Formula	Symmetry	Theory	Volume [Å³/atom]
GaTi3N	Pm-3m	r2SCAN	13.7
Ru3Ti4	I4/mmm	r2SCAN	14.7
Zn3Cu11GeS15	Cm	r2SCAN	17.9
Ga2SiAs	P-4m2	r2SCAN	22.3
GaSbI6	R-3	HSE06+D3	39.7
BeTcCr3	R3m	r2SCAN	12.2
AlGaRu	P4/nmm	r2SCAN	13.8
Be24Mg6Se25S5	Pm	r2SCAN+rVV10	17.3
WYB4	Cmmm	r2SCAN	10.6
Ni6WTi	P-6m2	r2SCAN	11.5
PbKAs	Pnma	r2SCAN+rVV10	32.6
Mo5TaCdY9O32	P2	PBEsol	12.4